{"compound": "WPd₉Zn₂", "space_group": "P4/mmm, tetragonal", "system": "In-on-Pd substitution (InPd) (site 2 of 4), 1 in 36", "method": "DFT (PBEsol)", "N(E) within ~0.4 eV of E_F [states/eV per atom]": 0.578}
{"compound": "In4NP2As", "space_group": "Pmm2", "system": "C substituting for N, 1 in 4", "method": "r²SCAN+D3(BJ)", "N(E) within ~0.4 eV of E_F [states/eV per atom]": 0.166}
{"compound": "TiCoPdGa", "space_group": "I4̄m2, tetragonal", "method": "r²SCAN+SOC", "N(E) within ~0.4 eV of E_F [states/eV per atom]": 0.518}
{"compound": "ordered Sn₀.₆Ge₀.₁Si₀.₃", "space_group": "R3m, rhombohedral", "system": "neutral antisite Sn on the Si sublattice (SnSi) (next to 1 Ge and 3 Si), 30-atom cell", "method": "HSE06 hybrid DFT", "remark": "doubtful", "N(E) within ~0.4 eV of E_F [states/eV per atom]": 0.060}
{"compound": "Pt₉ZnSn₂", "space_group": "P4/mmm, tetragonal", "method": "r²SCAN+SOC", "N(E) within ~0.4 eV of E_F [states/eV per atom]": 0.497}
{"compound": "Hf₂W₂C₃Si", "space_group": "P6₃/mmc, hexagonal", "method": "DFT-LDA", "N(E) within ~0.4 eV of E_F [states/eV per atom]": 0.359}
{"compound": "Pt4NiCuAl9", "space_group": "Cm", "method": "DFT (PBEsol)", "N(E) within ~0.4 eV of E_F [states/eV per atom]": 0.467}
{"compound": "Nb₃Se₄", "space_group": "P6₃/m, hexagonal", "system": "La-on-Nb substitution (LaNb), 1 in 12", "method": "optB88-vdW", "N(E) within ~0.4 eV of E_F [states/eV per atom]": 0.412}
{"compound": "NiAl", "space_group": "P-3m1", "system": "neutral Al-on-Ni antisite (next to 3 Al and 9 Ni), 54-atom cell", "method": "r2SCAN meta-GGA", "N(E) within ~0.4 eV of E_F [states/eV per atom]": 0.745, "spin polarization near the Fermi level [%]": -37.81, "largest single-site spin moment (m_max) [μ_B]": 0.838}
{"compound": "C15 TiCo2", "space_group": "Fd-3m", "method": "SCAN+rVV10", "N(E) within ~0.4 eV of E_F [states/eV per atom]": 1.283}
{"compound": "B1 tantalum monocarbide", "method": "TM", "N(E) within ~0.4 eV of E_F [states/eV per atom]": 0.311}
{"compound": "L12 Ni3Fe", "space_group": "Pm-3m", "experimental value": "ordered moment 3 μB (for Fe, ordered alloy, approximate value, neutron scattering)", "method": "r2SCAN meta-GGA", "N(E) within ~0.4 eV of E_F [states/eV per atom]": 0.619, "spin polarization near the Fermi level [%]": -58.75, "largest single-site spin moment (m_max) [μ_B]": 3.136}
{"compound": "CaSn2Sb", "space_group": "P4/mmm", "method": "vdW-DF3-opt2", "N(E) within ~0.4 eV of E_F [states/eV per atom]": 0.515}
{"compound": "Y₂Ir₃AuSi₄", "space_group": "C222, orthorhombic", "method": "r2SCAN meta-GGA", "N(E) within ~0.4 eV of E_F [states/eV per atom]": 0.487}
{"compound": "La₂Ni₄GeP₃", "space_group": "P4mm, tetragonal", "system": "neutral La vacancy (VLa) (next to 4 Ge, 4 La, 8 Ni and 6 P), 30-atom cell", "method": "vdW-DF-cx", "N(E) within ~0.4 eV of E_F [states/eV per atom]": 0.631}
{"compound": "TiO", "space_group": "P-62m", "system": "Ce substituting for Ti (6-fold site), 11.1% Ce", "method": "r²SCAN+rVV10", "remark": "doubtful: the average over energy may be far from the value at the Fermi level itself, and can even change the other way", "N(E) within ~0.4 eV of E_F [states/eV per atom]": 0.448}
{"compound": "Mg₇TiH₁₆", "space_group": "Fm3̄m, cubic", "method": "DFT-LDA", "remark": "doubtful: the run may have ended in a false, metastable or unconverged electronic or spin state", "N(E) within ~0.4 eV of E_F [states/eV per atom]": 0.192, "largest single-site spin moment (m_max) [μ_B]": 0.000}
{"compound": "Y₂HfRh₂", "space_group": "P4/mbm, tetragonal", "method": "mBEEF", "N(E) within ~0.4 eV of E_F [states/eV per atom]": 0.753}
{"compound": "Li₈NbO₆", "space_group": "R3̄, rhombohedral", "method": "LAK", "remark": "doubtful: a missing or small moment may come from starting with too little spin, or none", "N(E) within ~0.4 eV of E_F [states/eV per atom]": 0.382}
{"compound": "TiFeCo₄", "space_group": "F4̄3m, cubic", "system": "Cu-on-Co substitution (CuCo), 1 in 16", "method": "DFT (PBEsol)", "remark": "doubtful", "N(E) within ~0.4 eV of E_F [states/eV per atom]": 1.187, "spin polarization near the Fermi level [%]": -56.84, "net spin magnetisation per cell [μ_B]": 27.67, "largest single-site spin moment (m_max) [μ_B]": 2.761}
{"compound": "CrCo₂Zn₂", "space_group": "I4/mmm, tetragonal", "system": "neutral Zn vacancy (VZn), 25-atom cell", "method": "DFT (PBEsol)", "N(E) within ~0.4 eV of E_F [states/eV per atom]": 0.833}
{"compound": "V₅S₄", "space_group": "I4/m, tetragonal", "method": "rev-vdW-DF2", "N(E) within ~0.4 eV of E_F [states/eV per atom]": 0.640}
{"compound": "Pt₃Bi₄Te₂", "space_group": "P31m, trigonal", "system": "I-on-Te substitution (ITe), 1 in 6", "method": "DFT (PBEsol)", "N(E) within ~0.4 eV of E_F [states/eV per atom]": 0.448}
{"compound": "TiNb₅Al₂C₄", "space_group": "P3m1, trigonal", "system": "Sn-on-Nb substitution (SnNb) (site 2 of 5), 1 in 20", "method": "AM05", "N(E) within ~0.4 eV of E_F [states/eV per atom]": 0.348}